Calculated properties

r²SCAN predicts that InGaPAs (Cm) (+2% uniaxial strain along [001]) has an energy difference ΔE with respect to the unstrained lattice of 3.020 meV per atom and an applied uniaxial stress (σ > 0 for tension) of 2.011 GPa.
HSE06+D3(BJ) predicts that a nanosheet of Ga4TeSeS2 (uniaxial Δa/a_0 = +0.75%, with a the shortest lattice vector) (remark: doubtful) has an electron affinity (EA) of 3.68 eV.
DFT-LDA predicts that C$_{7}$H$_{10}$O$_{5}$ (P2$_{1}$) has an electron effective mass m* of 3.71 mₑ.
MACE-MPA-0 (machine-learned potential) predicts that Zr27O49 (P3m1) (+1.6% biaxial strain in the (11-20) plane) has an energy difference ΔE with respect to the unstrained lattice of 4.869 meV per atom and an average in-plane stress (tensile positive) of 3.719 GPa.
PBEsol+DMFT predicts that MnPdNiGa (I-4m2) has a long-time d-shell moment in the paramagnet (maximum over sites) of 3.600 μ_B and a largest instantaneous d-shell magnetic moment of 3.739 μ_B.
HSE predicts that Zr$_{2}$In$_{2}$C (R-3m) has a density of states N(E) averaged over approximately E$_{F}$ ± 0.2 eV of 0.343 states/eV per atom.
GGA-PBEsol predicts that Fe2Co3Pt (P-3m1) (+2.4% uniaxial strain along [0001], other dimensions held) has a magnetization M of 1.77 Bohr magnetons per atom.
WC gives SrCuTe$_{2}$ (Cmcm) a density of states N(E) averaged over approximately E$_{F}$ ± 0.2 eV of 0.154 states/eV per atom.
HSE gives Ti3C2 (P-3m1) an enthalpy of formation of -0.89 eV per atom.
HSE predicts that KCoC$_{4}$O$_{4}$ (I-4) has a calculated lowest direct band-gap energy E$_{dir}$ of 5.168 eV.
HSE predicts that NaAc$_{2}$FeS$_{6}$ (Fm-3m) (remark: doubtful: it includes the strain energy of another functional's geometry) has an enthalpy of formation of -1.26 eV per atom.
HSE gives La2Rh4PtBi3 (P-4m2) a density of states N(E) averaged over approximately E$_{F}$ ± 0.2 eV of 0.393 states/eV per atom.
HSE predicts that BaCa5O6 (C2/m) has a calculated band gap E$_{g}$ of 4.82 eV.
r²SCAN gives RbFeCl3 (Pm-3m) ([001] axis strained uniaxially by +0.75%) (remark: doubtful: the cell isn't fully relaxed) a magnetization M of 0.00 Bohr magnetons per atom.
GGA-PBEsol gives Zr$_{2}$N$_{2}$Te (Immm) (+2% biaxial strain in the (001) plane) an energy at which optical absorption first reaches 10 per micrometre of 2.219 eV, a reflectance at 589 nm of 37.68 %, an index of refraction at 589 nm of 4.141, a k (589 nm) of 0.388, an index of refraction at 193 nm of 2.070 and a k (193 nm) of 1.817.
DD-PBE0+SOC predicts that Te2SbAsCl2 (Cm) (remark: doubtful: the k-points may have missed a band edge, or a crossing of bands) has a calculated band gap E$_{g}$ of 0.97 eV.
GGA-PBEsol gives BaMgNi$_{5}$P$_{2}$ (P4/mmm) (+1% uniaxial strain along [110]) an atomic volume of 15.2 Å3/atom.
GGA-PBEsol gives Y$_{4}$Hf$_{3}$ (I4/mmm) an atomic volume of 26.2 Å3/atom.
HSE gives TaCo$_{4}$Ge$_{5}$ (P4/mmm) a magnetization M of 0.42 Bohr magnetons per atom.
HSE predicts that K$_{2}$FeRuO$_{6}$ (R3m) (-1.5% uniaxial strain along [0001]) has a magnetization M of 0.20 Bohr magnetons per atom.
MEAM (force field) predicts that Mn$_{2}$Fe$_{5}$Co (Imm2) has an incompressibility of 172 GPa.
MGGAC predicts that Fe$_{6}$CoPt$_{2}$Ni (P4mm) has a density of states N(E) averaged over approximately E$_{F}$ ± 0.2 eV of 0.570 states/eV per atom, a spin polarization near the Fermi level of -55.27 % and a maximum local spin moment of 3.271 μ_B.
r²SCAN predicts that MgTiRh$_{4}$Zn$_{2}$ (P4/mmm) has an atomic volume of 13.9 Å3/atom.
r2SCAN+D3(BJ) predicts that Mo$_{3}$SSe$_{5}$ (Cm) has a cell length a of 13.04 Å, a unit cell dimension b of 3.283 Å, a lattice parameter c of 9.966 Å, a volumetric mass density of 6.572 g/cm3, an average nearest-neighbor distance of 2.482 Å and a conventional unit cell angle β of 122.1 deg.